DFT results

* orthorhombic antipolar Hf0.5Zr0.5O2 (space group No. 61, Pbca) containing gadolinium on 12.5% of its cation sites and charge-balancing oxygen vacancies on 3.12% of its O sites, film constrained in plane to the (111) net of the polar phase, biaxially strained by +2%, own lowest-energy orientation, alloy modeled by one Hf14Zr14Gd4O62 SQS: DFT (r2SCAN) (remark: not checked against measurements; the polar phase is strongly distorted) energy above the polar Pca2_1 film -6.9 meV per formula unit
* N-doped monoclinic HfO2 (P21/c) with N on 3.12% of anion sites and charge-compensating vacancies on 1.56% of O sites, epitaxially constrained to the polar phase's 0% biaxially strained (001) plane, in its own most stable orientation, Hf32O61N2 cell: HSE06 on r²SCAN+rVV10 geometries (remark: not checked against measurements) energy above the polar Pca2_1 film -65.3 meV per formula unit
* polar orthorhombic (Pca21) Hf0.5Zr0.5O2 with Sr on 3.12% of the cation sites and compensating vacancies on 1.56% of the O sites, clamped to the polar phase's (111) plane at -1% biaxial strain, in its own lowest orientation, one quasi-random Zr16Hf15SrO63 cell: HSE06 on r²SCAN+rVV10 geometries (remark: not checked against measurements) energy above the polar Pca2_1 film 0.0 meV per formula unit
* orthorhombic antipolar HfO2 (space group No. 61, Pbca) containing scandium on 12.5% of its cation sites and charge-balancing oxygen vacancies on 3.12% of its O sites, film constrained in plane to the (111) net of the polar phase, biaxially strained by -2%, own lowest-energy orientation, alloy modeled by one Hf28Sc4O62 SQS: DFT (PBEsol) (remark: not checked against measurements) energy above the polar Pca2_1 film -11.7 meV per formula unit
* monoclinic (P21/c) Hf0.5Zr0.5O2 with Sr on 6.25% of the cation sites and compensating vacancies on 3.12% of the O sites, clamped to the polar phase's (111) plane at +2% biaxial strain, in its own lowest orientation, one quasi-random Hf15Zr15Sr2O62 cell: DFT (r2SCAN) (remark: not checked against measurements) energy above the polar Pca2_1 film -1.0 meV per formula unit
* antipolar orthorhombic (Pbca) HfO2 with Nd on 6.25% of the cation sites and compensating vacancies on 1.56% of the O sites, clamped to the polar phase's (111) plane at 0% biaxial strain, in its own lowest orientation, one quasi-random Hf30Nd2O63 cell: DFT-LDA (remark: not checked against measurements) energy above the polar Pca2_1 film -12.1 meV per formula unit
* antipolar orthorhombic (Pbca) ZrO2, clamped to the polar phase's (011) plane at +1% biaxial strain, in its own lowest orientation: DFT-LDA (remark: not checked against measurements) energy above the polar Pca2_1 film -9.8 meV per formula unit
* P42/nmc-phase HfO2 whose cation sites are 12.5% Gd and whose O sites are 3.12% vacant, the vacancies compensating the dopant, film constrained in plane to the (111) net of the polar phase, biaxially strained by -2%, own lowest-energy orientation, alloy modeled by one Hf28Gd4O62 SQS: HSE06 on r²SCAN+rVV10 geometries (remark: the same calculation in r2SCAN+rVV10 missed its lab check; the tetragonal cell is distorted, and is tetragonal only on average) energy above the polar Pca2_1 film -28.6 meV per formula unit
* Pbcn-phase HfO2, +3% biaxial strain relative to the polar phase's (101) plane, lowest-energy orientation for this phase: DFT-LDA (remark: not checked against measurements) energy above the polar Pca2_1 film 56.6 meV per formula unit
* Y-doped m-Hf0.5Zr0.5O2 (P21/c), 12.5 cat% Y, with 3.12% compensating O vacancies, film constrained in plane to the (111) net of the polar phase, biaxially strained by +2%, own lowest-energy orientation, alloy modeled by one Hf14Zr14Y4O62 SQS: DFT (r2SCAN) (remark: not checked against measurements; the polar phase is strongly distorted) energy above the polar Pca2_1 film 8.7 meV per formula unit
* vacancy-compensated Y-doped Pca2₁ HfO2, Y on 12.5% of cation sites and vacancies on 3.12% of O sites, film constrained in plane to the (001) net of the polar phase, biaxially strained by -2%, own lowest-energy orientation, alloy modeled by one Hf28Y4O62 SQS: DFT (PBEsol) (remark: not checked against measurements) energy above the polar Pca2_1 film -23.8 meV per formula unit
* P42/nmc-phase HfO2 whose cation sites are 6.25% Sc and whose O sites are 1.56% vacant, the vacancies compensating the dopant, film constrained in plane to the (111) net of the polar phase, biaxially strained by +2%, own lowest-energy orientation, alloy modeled by one Hf30Sc2O63 SQS: DFT-LDA (remark: the same calculation in r2SCAN+rVV10 missed its lab check; the tetragonal cell is distorted, and is tetragonal only on average) energy above the polar Pca2_1 film 20.4 meV per formula unit
* Be-doped m-Hf0.5Zr0.5O2 (P21/c), 3.12 cat% Be, with 1.56% compensating O vacancies, film constrained in plane to the (111) net of the polar phase, biaxially strained by +2%, own lowest-energy orientation, alloy modeled by one Zr16Hf15BeO63 SQS: HSE06 on r²SCAN+rVV10 geometries (remark: not checked against measurements) energy above the polar Pca2_1 film -18.6 meV per formula unit
* P42/nmc-phase HfO2 whose cation sites are 6.25% Sr and whose O sites are 3.12% vacant, the vacancies compensating the dopant, film constrained in plane to the (111) net of the polar phase, biaxially strained by -2%, own lowest-energy orientation, alloy modeled by one Hf30Sr2O62 SQS: HSE06 on r²SCAN+rVV10 geometries (remark: the same calculation in r2SCAN+rVV10 missed its lab check; the tetragonal cell is distorted, and is tetragonal only on average) energy above the polar Pca2_1 film -43.3 meV per formula unit
* orthorhombic (oIII, Pca2_1) Hf0.5Zr0.5O2 with 1.56% of its oxygen sites left vacant without charge compensation, film constrained in plane to the (001) net of the polar phase, biaxially strained by +2%, own lowest-energy orientation, alloy modeled by one Hf16Zr16O63 SQS: DFT (r2SCAN) (remark: not checked against measurements) energy above the polar Pca2_1 film -10.2 meV per formula unit
* Ga-doped m-ZrO2 (P21/c), 6.25 cat% Ga, with 1.56% compensating O vacancies, film constrained in plane to the (111) net of the polar phase, biaxially strained by +1%, own lowest-energy orientation, alloy modeled by one Zr30Ga2O63 SQS: DFT-LDA (remark: not checked against measurements) energy above the polar Pca2_1 film 33.6 meV per formula unit
* vacancy-compensated Gd-doped Pca2₁ HfO2, Gd on 6.25% of cation sites and vacancies on 1.56% of O sites, film constrained in plane to the (001) net of the polar phase, biaxially strained by 0%, own lowest-energy orientation, alloy modeled by one Hf30Gd2O63 SQS: DFT-LDA (remark: not checked against measurements) energy above the polar Pca2_1 film 0.0 meV per formula unit
* orthorhombic antipolar HfO2 (space group No. 61, Pbca) containing erbium on 6.25% of its cation sites and charge-balancing oxygen vacancies on 1.56% of its O sites, film constrained in plane to the (001) net of the polar phase, biaxially strained by +2%, own lowest-energy orientation, alloy modeled by one Hf30Er2O63 SQS: r²SCAN+rVV10 (remark: not checked against measurements) energy above the polar Pca2_1 film -24.7 meV per formula unit
* P42/nmc-phase Hf0.5Zr0.5O2 whose cation sites are 12.5% La and whose O sites are 3.12% vacant, the vacancies compensating the dopant, film constrained in plane to the (111) net of the polar phase, biaxially strained by 0%, own lowest-energy orientation, alloy modeled by one Hf14Zr14La4O62 SQS: HSE06 on r²SCAN+rVV10 geometries (remark: the same calculation in r2SCAN+rVV10 missed its lab check; the tetragonal cell is distorted, and is tetragonal only on average) energy above the polar Pca2_1 film -28.6 meV per formula unit
* monoclinic (P21/c) ZrO2 with Ce on 6.25% of the cation sites, clamped to the polar phase's (111) plane at +1% biaxial strain, in its own lowest orientation, one quasi-random Zr30Ce2O64 cell: HSE06 on r²SCAN+rVV10 geometries (remark: not checked against measurements) energy above the polar Pca2_1 film 28.3 meV per formula unit
* orthorhombic antipolar HfO2 (space group No. 61, Pbca) containing magnesium on 6.25% of its cation sites and charge-balancing oxygen vacancies on 3.12% of its O sites, film constrained in plane to the (111) net of the polar phase, biaxially strained by -2%, own lowest-energy orientation, alloy modeled by one Hf30Mg2O62 SQS: r²SCAN+rVV10 (remark: not checked against measurements) energy above the polar Pca2_1 film -28.8 meV per formula unit
* polar orthorhombic ZrO2 with Sn substituting for 6.25% of the cations, film constrained in plane to the (111) net of the polar phase, biaxially strained by -2%, own lowest-energy orientation, alloy modeled by one Zr30Sn2O64 SQS: DFT (r2SCAN) (remark: not checked against measurements) energy above the polar Pca2_1 film -0.4 meV per formula unit
* vacancy-compensated Y-doped Pca2₁ HfO2, Y on 6.25% of cation sites and vacancies on 1.56% of O sites, film constrained in plane to the (001) net of the polar phase, biaxially strained by 0%, own lowest-energy orientation, alloy modeled by one Hf30Y2O63 SQS: DFT (r2SCAN) (remark: not checked against measurements) energy above the polar Pca2_1 film 0.0 meV per formula unit
* tetragonal (P42/nmc) Hf0.5Zr0.5O2 with Ba on 3.12% of the cation sites and compensating vacancies on 1.56% of the O sites, clamped to the polar phase's (001) plane at +1% biaxial strain, in its own lowest orientation, one quasi-random Zr16Hf15BaO63 cell: DFT (r2SCAN) (remark: the same calculation in r2SCAN+rVV10 missed its lab check; the tetragonal cell is distorted, and is tetragonal only on average) energy above the polar Pca2_1 film 57.4 meV per formula unit
* vacancy-compensated La-doped Pca2₁ HfO2, La on 6.25% of cation sites and vacancies on 1.56% of O sites, film constrained in plane to the (111) net of the polar phase, biaxially strained by -1%, own lowest-energy orientation, alloy modeled by one Hf30La2O63 SQS: r²SCAN+rVV10 (remark: not checked against measurements) energy above the polar Pca2_1 film 0.0 meV per formula unit
* monoclinic (P21/c) HfO2 with Ce on 12.5% of the cation sites, clamped to the polar phase's (001) plane at +2% biaxial strain, in its own lowest orientation, one quasi-random Hf28Ce4O64 cell: DFT (r2SCAN) (remark: not checked against measurements) energy above the polar Pca2_1 film -65.1 meV per formula unit
* monoclinic (P21/c) HfO2 with Ti on 12.5% of the cation sites, clamped to the polar phase's (111) plane at +2% biaxial strain, in its own lowest orientation, one quasi-random Hf28Ti4O64 cell: DFT (PBEsol) (remark: not checked against measurements) energy above the polar Pca2_1 film -23.2 meV per formula unit
* vacancy-compensated Be-doped Pca2₁ HfO2, Be on 3.12% of cation sites and vacancies on 1.56% of O sites, film constrained in plane to the (111) net of the polar phase, biaxially strained by -2%, own lowest-energy orientation, alloy modeled by one Hf31BeO63 SQS: DFT (PBEsol) (remark: not checked against measurements) energy above the polar Pca2_1 film 0.0 meV per formula unit
* P42/nmc-phase HfO2 whose cation sites are 6.25% In and whose O sites are 1.56% vacant, the vacancies compensating the dopant, film constrained in plane to the (111) net of the polar phase, biaxially strained by +2%, own lowest-energy orientation, alloy modeled by one Hf30In2O63 SQS: DFT (r2SCAN) (remark: the same calculation in r2SCAN+rVV10 missed its lab check; the tetragonal cell is distorted, and is tetragonal only on average) energy above the polar Pca2_1 film 29.0 meV per formula unit
* P42/nmc-phase Hf0.5Zr0.5O2 whose cation sites are 6.25% Er and whose O sites are 1.56% vacant, the vacancies compensating the dopant, film constrained in plane to the (111) net of the polar phase, biaxially strained by 0%, own lowest-energy orientation, alloy modeled by one Hf15Zr15Er2O63 SQS: DFT (PBEsol) (remark: the same calculation in r2SCAN+rVV10 missed its lab check) energy above the polar Pca2_1 film 20.9 meV per formula unit
* vacancy-compensated Al-doped Pca2₁ HfO2, Al on 12.5% of cation sites and vacancies on 3.12% of O sites, film constrained in plane to the (001) net of the polar phase, biaxially strained by 0%, own lowest-energy orientation, alloy modeled by one Hf28Al4O62 SQS: DFT (PBEsol) (remark: not checked against measurements; a more distorted form of the stress-free polar phase is lower) energy above the polar Pca2_1 film 0.0 meV per formula unit
* tetragonal Hf0.5Zr0.5O2:Al,Ta (P42/nmc, 6.25% Al and 6.25% Ta relative to all cations), film constrained in plane to the (001) net of the polar phase, biaxially strained by -2%, own lowest-energy orientation, alloy modeled by one Hf14Zr14Al2Ta2O64 SQS: DFT (PBEsol) (remark: the same calculation in r2SCAN+rVV10 missed its lab check; the tetragonal cell is distorted, and is tetragonal only on average) energy above the polar Pca2_1 film 12.9 meV per formula unit